First-principles data

An O atom (bonded to 1 In and 3 Zn; 2.86 Å from the defect) at an O vacancy (charge 0; the missing O was bonded to 2 In and 2 Zn; nearest metals Zn at 1.5 Å, Zn at 1.6 Å, In at 2.3 Å, In at 2.6 Å and Zn at 2.9 Å) in indium zinc oxide (amorphous, 1 In per 2 Zn) was studied in LAK on r2SCAN geometries (remark: such values missed their lab check; a learned potential made the glass), where its ¹⁷O NMR quadrupolar coupling parameter C_Q equals -2.30 MHz.
Within HSE06 on r2SCAN geometries, an O atom (bonded to 1 In and 2 Zn; 2.72 Å from the defect) at interstitial H (charge -1; as H on metal; nearest metals Zn at 1.6 Å, Zn at 1.7 Å, In at 3.3 Å, Zn at 3.5 Å and In at 3.6 Å) in indium zinc oxide (amorphous, 1 In per 1 Zn) (remark: such values missed their lab check; a learned potential made the glass; usually not the lowest form at this charge; the sign means little, as η is near 1) is found to have a ¹⁷O NMR quadrupolar coupling parameter C_Q of 5.26 MHz.
Within LAK on r2SCAN geometries, an O atom (bonded to 1 In, 1 Ga and 1 Zn; 3.08 Å from the defect) at an O vacancy with one H 3.7 Å away (charge -1; as H on metal; the missing O was bonded to 1 In, 1 Ga and 2 Zn; the metals nearest to the vacant site are Ga at 1.2 Å, Ga at 1.7 Å, Ga at 2.8 Å, Zn at 3.0 Å and In at 3.3 Å) in amorphous InGaZnO4 (cooled at 3 K/ps) (remark: such values missed their lab check; a learned potential made the glass; it may ionize in a larger cell; metals trap two of the electrons, and in HSE06 such forms are almost never as stable as charge +1) is found to have a ¹⁷O NMR quadrupolar coupling parameter C_Q of 4.95 MHz.
Within LAK on r2SCAN geometries, an O atom (bonded to 3 Ga; to 4 Ga without the defect; 2.87 Å from the defect) at an O vacancy holding one H (charge +1; as H on metal; the missing O was bonded to 3 Ga and 1 Zn; nearest metals Ga at 1.7 Å, Ga at 2.1 Å, Ga at 2.3 Å, Zn at 2.8 Å and Ga at 3.5 Å) in amorphous Ga-Zn oxide (Ga:Zn = 5:1) (remark: such values missed their lab check; a learned potential made the glass) is found to have a ¹⁷O NMR quadrupolar coupling parameter C_Q of -3.41 MHz.
An O atom (bonded to 1 Ga and 3 Zn; 2.95 Å from the defect) at interstitial H (charge -1; as a hydroxyl; nearest metals Zn at 2.3 Å, Zn at 2.3 Å, Zn at 2.6 Å, Zn at 2.7 Å and In at 2.8 Å) in amorphous In-Ga-Zn oxide (In:Ga:Zn = 1:3:6) was studied in HSE06 on r2SCAN geometries (remark: such values missed their lab check; a learned potential made the glass; metals trap two of the electrons, and in HSE06 such forms are almost never as stable as charge +1), where its ¹⁷O NMR quadrupolar coupling parameter C_Q equals -1.70 MHz.
Within r2SCAN, an O atom (bonded to 1 In and 3 Ga at 1.86 to 2.39 Å) in indium gallium oxide (amorphous, 1 In per 5 Ga) (sample 4, generated by quenching, no defect introduced) (remark: such values missed their lab check; a learned potential made the glass) is found to have a ¹⁷O NMR quadrupolar coupling parameter C_Q of 3.68 MHz and an EFG tensor asymmetry of 0.73.
Within LAK on r2SCAN geometries, an O atom (bonded to 1 In and 3 Zn; 3.14 Å from the defect) at an O vacancy with one H 2.4 Å away (charge -1; as H on metal; the missing O was bonded to 1 In and 3 Zn; the metals nearest to the vacant site are In at 1.7 Å, Zn at 1.8 Å, Zn at 2.0 Å, Zn at 2.3 Å and In at 3.3 Å) in indium zinc oxide (amorphous, 1 In per 3 Zn) (remark: such values missed their lab check; a learned potential made the glass; it may ionize in a larger cell; metals trap two of the electrons, and in HSE06 such forms are almost never as stable as charge +1) is found to have a ¹⁷O NMR quadrupolar coupling parameter C_Q of -2.13 MHz.
Within LAK on r2SCAN geometries, an O atom (bonded to 4 In; 2.91 Å from the defect) at interstitial H (charge +1; as a hydroxyl; nearest metals Zn at 2.4 Å, Zn at 2.4 Å, In at 2.5 Å, In at 2.6 Å and In at 2.7 Å) in amorphous 2:1:3 indium-gallium-zinc oxide (remark: such values missed their lab check; a learned potential made the glass) is found to have a ¹⁷O NMR quadrupolar coupling parameter C_Q of -0.80 MHz.